Simulation summary

OH-terminated a-MoO3 (4.1 OH/nm²) as a model for molybdenum native oxide, reaction [C4H9S]* + MoO2Cl2 → Cl* + [C4H9S]MoO2Cl at a full inhibitor layer of butanethiol (bound by BuSH + OH* → C4H9S* + H2O; 4.1 per nm²), at a gas pressure of 10 Pa, in a 1.46 nm² simulation cell by transition-state theory on optB88-vdW//r2SCAN+rVV10 (remark: not checked against measurements; no saddle was found; one patch of a glass that a learned potential made; the products lie above the transition state; with estimated vibrations) -> log10 of the net rate per site in s⁻¹ at 250 °C, ignoring competing reactions -9.7, log10 of the net rate per site in s⁻¹ at 400 °C, ignoring competing reactions -6.3, log10 of the net rate per site in s⁻¹ at 550 °C, ignoring competing reactions -4.1
Si36F8O68 model of FSG (SiOF) containing 7 atom % F, reaction Si-F + HF → Si-F + HF of one molecule with one Si-F bond, 3 typical bonds, averaged by PBE0-D3(BJ) on r2SCAN+rVV10 geometries (remark: the same calculation in r2SCAN+rVV10 missed its lab check on reaction energies; the glass is a bond-switching model; an exchange, so it measures only a rearrangement of the glass) -> final-state energy relative to the free reactant molecule and pristine glass (by-product in the gas phase, negative if exoergic) 0.00 eV
AlN(10-10) surface with one NH2 bonded to each topmost Al atom and one H to each topmost N atom, reaction N-AlMe(OiPr)* + N → N-AlMe(OCMe2)* + NH (hydrogen abstraction by a radical; following N-H* + AlMe2(OiPr) → N-AlMe(OiPr)* + CH4; the grafted Al is bonded to one N and one NH2 of the surface), simulation cell of area 0.93 nm² by rev-vdW-DF2//r2SCAN+rVV10 (remark: not checked against measurements) -> intrinsic activation energy (adsorbed state to transition state) 0.28 eV, energy of the transition state with respect to the infinitely separated reactants 0.14 eV, back-reaction barrier from the surface-bound products 0.11 eV, overall barrier for reaction and desorption, taken as the largest uphill energy difference from any earlier to any later state 0.45 eV
the gas-phase ion-pair formation e⁻ + CuF(vtms) → Cu(vtms)⁺ (rearranged) + F⁻ + e⁻, vtms: vinyltrimethylsilane by r2SCAN-D4//ωB97X-D3(BJ) (remark: not checked against measurements) -> thermochemical reaction threshold ΔE(0 K) 8.15 eV
the gas-phase dissociative ionization e⁻ + B(OH) → B + OH⁺ + 2 e⁻ by PBE0-D3(BJ)//ωB97X-D3(BJ) (remark: not checked against measurements) -> thermochemical reaction threshold ΔE(0 K) 19.62 eV
elemental silicon-I, cobalt interstitial defect (Co_i), spin state with total moment 2 μB for defect charge +1 and 1 μB for defect charge 0 by HSE06 (remark: the spin is unsure; a lower electronic state was found; such values missed their lab check) -> relaxation energy in charge state +1, from the equilibrium geometry of charge state 0 0.18 eV, S (q = +1, from the q = 0 geometry) 9.8, effective vibrational quantum ħΩ at charge +1 along the generalized coordinate Q between charge states +1 and 0 19 meV, relaxation energy in charge state 0, from the equilibrium geometry of charge state +1 0.06 eV, S (q = 0, from the q = +1 geometry) 3.9, effective vibrational quantum ħΩ at charge 0 along the generalized coordinate Q between charge states +1 and 0 15 meV
IGZO in R3m, iron interstitial defect (Fe_i) by r²SCAN (remark: the guest may have taken a host atom's site) -> Bader charge on Fe for defect charge state q = +3 1.77 e
amorphous TiO2 with 4.1×10¹⁴ OH/cm², reaction O-H* + HfCl4 → O-HfCl3* + HCl at a full inhibitor layer of aniline (bound by aniline + OH* → C6H6N* + H2O; 2.7 per nm²), less one molecule per cell,, at a gas pressure of 10 Pa, in a 1.46 nm² simulation cell by transition-state theory on r2SCAN+rVV10 (remark: not checked against measurements; one patch of a glass that a learned potential made; with estimated vibrations) -> log10 of the net rate per site in s⁻¹ at 150 °C, ignoring competing reactions 1.9, log10 of the net rate per site in s⁻¹ at 250 °C, ignoring competing reactions 3.9, log10 of the net rate per site in s⁻¹ at 350 °C, ignoring competing reactions 4.1